DFT results

InGaZnO4 (amorphous, low density, 5.24 g/cm³), H atom (neighbours Zn at 1.77 Å (which has 4 O), In at 2.38 Å (5 O); nearest O at 2.29 and 2.43 Å) with the most spin in its sphere at interstitial H (charge 0; as H on metal; nearest metals Zn at 1.8 Å, In at 2.4 Å, Zn at 2.6 Å, In at 2.7 Å and Zn at 2.8 Å) by HSE06 on r²SCAN geometries (remark: a learned potential made the glass; the structure isn't a minimum in HSE06; this form is never the stable one in HSE06) → atomic s spin population ρ_s in the PAW sphere 0.236 electrons